First-principles data

crystal & system & method & remark & smallest bond length d(Hf–O) [angstrom] & longest Hf-O bond distance [angstrom] & Hf–O bond length to the adsorbate [angstrom] \\
\hline
hydroxylated monoclinic HfO$_2$ ($\bar{1}$11) facet with 2.3 terminal OH and 2.3 μ-OH groups per nm² & surface Hf atom (bonded to 6 O, and to O of the adsorbate; 1.6 Å below the adsorbate-free surface's top heavy atom) beside the adsorbed product of the step O-H* + O-AlMe(OiPr)* → (O)2Al(OiPr)* + CH4 (earlier: AlMe2(OiPr) monomer binds at O-H and loses Me as CH4), coverage 0.76 per nm² & r2SCAN+rVV10 & the product may have lower forms & 2.02 & 2.23 & 2.41 \\